| formula | space group | method | remark | ΔH<sub>mix</sub> relative to Ca<sub>2</sub>GeO<sub>4</sub> (I4/mmm) and Ca<sub>2</sub>PbO<sub>4</sub> (I4/mmm) [meV/atom] |
|---|---|---|---|---|
| Ca<sub>4</sub>PbGeO<sub>8</sub> | Cmmm, No. 65 | hybrid DFT (HSE06) | doubtful: the cell and its end members may not have kept one structure | 13.88 |